Simulation summary

Formula	System	Functional	Bader charge of Ca (mean over 4 atoms 2.2 Å from the defect's centre) [e]	Bader charge of F (mean over 6 atoms 2.8 Å from the defect's centre) [e]	Bader charge of F (mean over 5 atoms 3.8 Å from the defect's centre) [e]
fluorite calcium fluoride	O at the F position, charge -1	r2SCAN	1.65	-0.85	-0.85